First-principles data

Calculations on BaAg$_{2}$CuV$_{2}$O$_{8}$ (P$\bar{1}$) with HSE06 yield a largest unsigned sphere-projected magnetic moment among copper sites of 0.77 Bohr magnetons. With r²SCAN with spin–orbit coupling, we obtain for strontium diazide (Sr(N$_{3}$)$_{2}$) (Fddd) a valence-band spin splitting Δ$_{v}$ of 0.00 meV, a valence-band spin-splitting constant of 0.00 eV Å, a spin-orbit-induced spin splitting in the conduction band of 0.00 meV and a CB spin-splitting coefficient α of 0.00 eV Å.